Simulation summary

Calculations on Hf₂NiRuSb₂ (I4̄2d, tetragonal) with r2SCAN meta-GGA yield a highest phonon frequency of 254 cm-1, a highest longitudinal phonon frequency at gamma of 254 cm-1, a mean phonon frequency of 159 cm-1, a Debye temperature of the mean phonon frequency of 305 K, a widest phonon gap of 0 cm-1 and a zero point energy of 29.6 meV/atom. With r2SCAN meta-GGA, we obtain for mullite-type Al₄Bi₂O₉ a highest phonon frequency of 949 cm-1, a highest longitudinal phonon frequency at gamma of 949 cm-1, a mean phonon frequency of 422 cm-1, a Debye temperature of the mean phonon frequency of 810 K, a widest phonon gap of 48 cm-1 and a zero point energy of 78.5 meV/atom. With r2SCAN meta-GGA, we obtain for CMo₄Ni₂ (Fd3̄m, cubic) a highest phonon frequency of 664 cm-1, a mean phonon frequency of 250 cm-1, a Debye temperature of the mean phonon frequency of 479 K, a widest phonon gap of 260 cm-1, a zero point energy of 46.4 meV/atom and an isochoric specific heat at 298 K of 0.295 J/(g K). With r2SCAN meta-GGA, we obtain for CaAuSb (P63/mmc) (remark: has imaginary modes; may be too low, without LO-TO splitting) a highest phonon frequency of 207 cm-1.